r²SCAN gives Pca2₁ Hf0.25Zr0.75O2 with 6.25% Y on cation sites, compensated by vacancies on 1.56% of O sites (0 GPa, one Zr23Hf7Y2O63 quasirandom supercell, spatially uniform +P to −P switching, tetragonal pathway) (remark: not checked against measurements) a polarization switching barrier of 36.6 meV per formula unit, an energy difference between the reversed and initial states at fixed dopant positions of 14.4 meV per formula unit and a P_s = ΔP/2 along the c axis of 46.7 μC/cm2.
optB88-vdW//rev-vdW-DF2 gives the dissociation of adsorbed MoF6 into adsorbed MoF5 and F on Al-precovered Mo(321) (5.4 Al atoms per nm²) (lateral cell area: 1.11 nm²) (remark: the same calculation in rev-vdW-DF2 missed its lab check on clean surfaces' barriers) a reaction barrier measured from the adsorbed reactant of 0.02 eV and an E_TS − E(gas-phase reactant) of -3.53 eV.